formula; space group; system; method; remark; result; experiment
Al₃BN₆Y₂; Cm; at 3 GPa; PBE; doubtful; electron effective mass 0.51 m_e; -
Al₂Ga₂NP₃; Cm; -; PBEsol+D3; -; electron effective mass 0.20 m_e; -
SbTe₃Tl₃; R3m; -; PET-MAD-S 1.6 (machine-learned potential); -; V/N 37.3 Å³ per atom; -
ordered Si₀.₅Ge₀.₅; Cm; -; r²SCAN; -; "G_Hill 63.17 GPa; E_VRH 152.3 GPa; ν_H 0.205; Vickers hardness H_V from an empirical formula 9.539 GPa; v_L (polycrystal) 6.605 km s⁻¹"; -
H-BLaO₃; P2₁/m; -; PBE; -; "distance from oxygen to the closest atom in its first coordination shell 1.381 Å; first-shell O bond distance (max.) 1.384 Å"; -
HfSSe; R3m; +1.2% uniaxial strain along [1-100]; r²SCAN+D3(BJ); -; mean lateral strain ε_lat -0.278 %; -
Ni₉PtRu₂; P4/mmm; -; WC; -; "D(E) averaged from about 0.4 eV below to about 0.4 eV above E_F 1.633 states/eV per atom; DOS spin polarization near E_F -21.83 %; largest local spin magnetic moment μ_spin 0.900 Bohr magnetons"; -
Al₂GeO₇Si; Cm; -; r²SCAN; -; ΔH_f -2.77 eV/atom; -
Cd5ZnS6; P3m1; +1% biaxial strain in the (0001) plane; HSE06; -; computed lowest direct bandgap 2.366 eV; -
MnFeGe; P63/mmc; +1% biaxial strain in the (0001) plane; LDA; -; magnetic moment 0.84 μ_B/atom; -
AgNi; R3̄m; on the lattice of NiCu; PBEsol; -; magnetic moment 0.00 μ_B/atom; -
AsGa; F4̄3m; on the lattice of GaP; SevenNet-0 (machine-learned potential); -; "v_L (polycrystal) 4.676 km s⁻¹; polycrystalline transverse sound velocity 2.008 km s⁻¹; Debye temperature from elastic constants 245.3 K"; unstrained AsGa (F-43m): longitudinal speed of sound = 5150 m/s, transverse speed of sound = 3.35 km/s (single crystal, 300 K, piezoelectrically active shear mode), Debye temperature = 344 K (0 K)
ordered InP₀.₅Sb₀.₅; P3m1; at 3 GPa; PET-MAD-S 1.6 (machine-learned potential); -; minimum optical phonon frequency ω_min at the Γ point (imaginary modes negative) 39.20 cm-1; -
FeNaRb₂Si₂; Ibam; -; PBE; -; largest local spin magnetic moment μ_spin 0.000 Bohr magnetons; -
Cu₃NiPt₂; Cm; -2% biaxial strain in the (001) plane; PBEsol; -; V/N 12.2 Å³ per atom; -
BC₂N; Pmm2; -; PBEsol; -; V/N 5.8 Å³ per atom; -